Simulation summary

With GGA-PBEsol, we obtain for Cu3Au-type TaIr3 an electron-phonon coupling constant λ of 0.202 and an electrons' mean free path at 300 K of 19.33 nm. Calculations on SrLaAgAl (F-43m) (on the lattice of SrLaAgSn) with GGA-PBEsol yield an electron-phonon coupling constant λ of 0.560 and an electrons' mean free path at 300 K of 3.411 nm. With r²SCAN, we obtain for Zr2MgAl (Cmmm, no. 65) an electron-phonon coupling constant λ of 0.359 and an electrons' mean free path at 300 K of 5.644 nm. Calculations on W2MoSi6 (Fmmm, no. 69) with r²SCAN yield an electron-phonon coupling constant λ of 0.085 and an electrons' mean free path at 300 K of 45.65 nm. Calculations on La3YS4 (Cmmm, no. 65) with r²SCAN yield an electron-phonon coupling constant λ of 0.493 and an electrons' mean free path at 300 K of 5.644 nm. With GGA-PBEsol, we obtain for NbTiN2 (Pmc2_1, no. 26) (fixed NbMoN2 cell) an electron-phonon coupling constant λ of 0.448 and an electrons' mean free path at 300 K of 3.620 nm. With r²SCAN, we obtain for YScAgIn (F-43m) an electron-phonon coupling constant λ of 0.343 and an electrons' mean free path at 300 K of 4.428 nm. Calculations on AgTaNb2W4 (C2/m) with r²SCAN yield an electron-phonon coupling constant λ of 0.585 and an electrons' mean free path at 300 K of 4.637 nm.